δ-tungsten mononitride, Cr replacing W, 1 in every 18 substituted
functional: MACE-MPA-0 (machine-learned potential)
substitutional energy: -0.71 eV

NiAs-type titanium(II) sulfide, In replacing Ti, 1 in every 18 substituted
functional: r2SCAN+SOC
substitutional energy: 4.20 eV

Cd7S3Se2Te2 (space group Imm2), Sb substituting for Te, 1 in 4
functional: r2SCAN meta-GGA
substitutional energy: 1.70 eV

LaPt2PdSi2 (space group C2/m), Al replacing Pt, 1 in every 8 substituted
functional: HSE06 hybrid DFT
substitutional energy: 1.57 eV

SrIn6Ga2 (space group P4/mmm), Zn replacing Ga, 1 in every 8 substituted
functional: vdW-DF2
remark: doubtful: it includes the strain energy of another functional's geometry
substitutional energy: 0.03 eV

6H-zinc(II) sulfide, Rh replacing Zn (site 2 of 3), 1 in every 18 substituted
functional: r2SCAN meta-GGA
substitutional energy: 2.57 eV

Pb3Sn2S4Se (space group C2), Bi replacing Pb (site 3 of 3), 1 in every 15 substituted
functional: DFT (PBEsol)
remark: doubtful
substitutional energy: 0.65 eV

BaCaCu2Si2 (space group P-3m1), Al replacing Si, 1 in every 8 substituted
functional: r2SCAN meta-GGA
remark: doubtful
substitutional energy: 0.77 eV

BSi2P (space group I-42d), Sb replacing P, 1 in every 16 substituted
functional: r2SCAN meta-GGA
substitutional energy: 1.99 eV

AlB2-type yttrium diboride, Re replacing Y, 1 in every 18 substituted
functional: vdW-DF-cx
remark: doubtful: it includes the strain energy of another functional's geometry
substitutional energy: 0.97 eV

Ga6AlSb7 (space group P1), Cd substituting for Ga (site 5 of 6), 1 in 12
functional: HSE06 hybrid DFT
remark: doubtful: it includes the strain energy of another functional's geometry
substitutional energy: 0.91 eV

PtPd2Te4Se2 (space group Cm), Cl replacing Se (next to 3 Pd), 1 in every 6 substituted
functional: TM
remark: doubtful: it includes the strain energy of another functional's geometry
substitutional energy: -0.32 eV

ordered In0.5Ga0.5As (space group Amm2), Se replacing As (next to 1 As and 5 In), 1 in every 24 substituted
functional: r2SCAN meta-GGA
remark: doubtful: the cells may differ in a second way, such as a distortion that only some of them made, so their differences needn't come from the stated change
substitutional energy: -0.83 eV

LiIrSn4 (space group Fmmm), Cu replacing Li, 1 in every 4 substituted
functional: r2SCAN+SOC
remark: doubtful: it includes the strain energy of another functional's geometry
substitutional energy: 1.33 eV

Zr2Mo2C3 (space group P-1), B replacing C (next to 3 Mo and 3 Zr), 1 in every 15 substituted
functional: optPBE-vdW
remark: doubtful: it includes the strain energy of another functional's geometry
substitutional energy: 0.39 eV

CdZn3O4 (space group P21), As substituting for O (site 1 of 4), 1 in 16
functional: DFT-LDA
remark: doubtful: it includes the strain energy of another functional's geometry
substitutional energy: 5.72 eV

Au10Zn2Bi (space group P-1), Al replacing Zn (site 1 of 2), 1 in every 4 substituted
functional: DFT (PBEsol)
substitutional energy: -0.65 eV

Zr6GaBi (space group Pm-3), Hg replacing Ga, 1 in every 4 substituted
functional: DFT-LDA
remark: doubtful: it includes the strain energy of another functional's geometry
substitutional energy: 0.06 eV

CoAu2CuSn4 (space group P2/m), Pt replacing Cu, 1 in every 4 substituted
functional: GAM
remark: doubtful: it includes the strain energy of another functional's geometry
substitutional energy: -1.05 eV

SiC2N4 (space group Pn-3m), Be replacing C, 1 in every 16 substituted
functional: DFT (PBEsol)
substitutional energy: 2.85 eV

AgCu2SbTe4 (space group I-42m), Bi replacing Te, 1 in every 20 substituted
functional: PET-OMAD-S (machine-learned potential)
substitutional energy: 0.70 eV

Sc2Ir6B (space group Fm-3m), Nb substituting for Sc, 1 in 8
functional: DFT (PBEsol)
substitutional energy: 0.11 eV

TiV8Mo3 (space group P3m1), Nb substituting for V (site 1 of 4), 1 in 24
functional: DFT (PBEsol)
substitutional energy: 0.60 eV

MgAg2SiS4 (space group I-42m), Bi replacing Si, 1 in every 4 substituted
functional: r2SCAN meta-GGA
substitutional energy: 2.67 eV